DFT results

* otherwise H-passivated Ge(110) surface, reaction Ge2H6(g) → GeH3* + GeH3* (dissociative adsorption) at two bonded surface atoms (bare Ge and bare Ge), 1.36 nm² surface cell: HSE06-D3(BJ)//r²SCAN+rVV10 with a ωB97M-V cluster correction (remark: r2SCAN+rVV10 missed its lab check on barriers) activation barrier (from the adsorbed state) 0.95 eV, transition-state energy (relative to the separated reactants) 0.42 eV, overall barrier (largest rise from any state to a later one) 0.95 eV